Calculated properties

According to r2SCAN meta-GGA, FeB-type MnB (+2% (100) biaxial strain, out-of-plane dimension fixed) has a lowest zone-center optical phonon frequency (negative if imaginary) of 236.9 1/cm.
According to HSE06 hybrid DFT, intermetallic TaVRu2 (P4/mmm) has a calculated energy gap of 0.0 eV.
At the LAK level, Mg3SSeTe (Imm2) shows a calculated energy gap of 2.8 eV.
At the PET-OMAD-S (machine-learned potential) level, HfZrB4 (P6/mmm) shows a bulk modulus of 222 GPa.
According to r2SCAN meta-GGA, Al5AsSb4 (R3m) (+0.75% shear strain between [0001] and [11-20]) has a lowest zone-center optical phonon frequency (negative if imaginary) of 40.61 1/cm.
At the GGA-PBEsol level, SrSnS2 (strontium tin sulfide) (Pm) shows a calculated energy gap of 0.2 eV.
According to HSE06 hybrid DFT, intermetallic BaHgSn (P-6m2) has an enthalpy of formation of -0.6 eV per atom.
At the vdW-DF3-opt2 level, TaMn (Pm-3m) shows a calculated energy gap of 0.0 eV.
At the GGA-PBEsol level, La2AlSi2 (lanthanum aluminum silicide) (Immm) (using the La2InSi2 cell parameters) shows a bulk resistivity at room temperature of 77 μΩ cm.
At the r2SCAN meta-GGA level, intermetallic Ni4InSn7 (P-43m) shows an enthalpy of formation of -0.1 eV per atom.
According to r2SCAN meta-GGA, Fr2BaCl4 (I4/mmm) (on the lattice of Fr2PbCl4) has a calculated energy gap of 5.2 eV.
According to r2SCAN meta-GGA, YGe2NbO8 (I-4) has a density ρ of 5.933 g/cm3, a mean nearest-neighbour (NN) spacing of 1.834 Å, a cell parameter a of 4.868 Å, a c lattice constant of 10.75 Å and a ⟨d_NN⟩ (Y site, 8-fold coordination) of 2.312 Å.
At the MACE-MPA-0 (machine-learned potential) level, TaW2N3 (P63mc) shows an average volume per atom of 12 Å3/atom.
At the PET-OMAD-S (machine-learned potential) level, Li3PTe4 (P-43m) shows an average volume per atom of 38 Å3/atom.
According to r2SCAN-L, Mg5ZnSSe2Te3 (Pm) (remark: doubtful: it includes the strain energy of another functional's geometry) has an enthalpy of formation of -1.1 eV per atom.
At the r2SCAN meta-GGA level, RhCo2Sn (P4/mmm) shows an enthalpy of formation of 0.0 eV per atom.
At the HSE12s level, AlB2-type ScB2 ((0001) in-plane biaxial strain of -1.6%) shows a DOS near E_F (about ±0.2 eV) of 0.230 states/eV per atom, a mean magnitude of the group velocity on the Fermi surface of 7.324 10⁵ m/s, a total energy per atom referenced to zero strain of 9.421 meV atom⁻¹ and a ⟨σ_∥⟩ (tension positive) of -9.831 GPa.
According to rMS-RPBEl, NbGaF6 (niobium gallium fluoride) (P312) has an average volume per atom of 21 Å3/atom.
According to HSE06 hybrid DFT, Cu2ZnSnS4 (copper zinc tin sulfide) (I-4) (uniaxial strain ε = -1.5% along [001]) has a calculated smallest valence-to-conduction band gap at the same k-point of 1.290 eV.
According to MS-B86bl, B1 InN (uniaxial strain ε = +1.5% along [110]) has a DOS near E_F (about ±0.2 eV) of 0.043 states/eV per atom, a total energy per atom referenced to zero strain of 1.920 meV atom⁻¹ and a uniaxial normal stress (compression negative) of 3.758 GPa.
According to OFR2, intermetallic ZrCr2 (Fd-3m) (using the NbCr2 cell parameters) has a DOS near E_F (about ±0.2 eV) of 0.643 states/eV per atom and a maximum spin magnetic moment on a single atom of 0.000 Bohr magnetons.
In the lab, unstrained AlN (2H wurtzite, P63mc) shows a band gap of 6.3 eV (direct). According to TASK, B1 AlN (+1.6% [111] uniaxial strain, lateral dimensions fixed) has a calculated energy gap of 6.4 eV.
According to MACE-MPA-0 (machine-learned potential), RbK2LuBr6 (rubidium potassium lutetium bromide) (R3) has a lowest zone-center optical phonon frequency (negative if imaginary) of 34.32 1/cm.
At the GGA-PBEsol level, K2NiF4-type Rb2MgF4 (I4/mmm) shows an average volume per atom of 16 Å3/atom.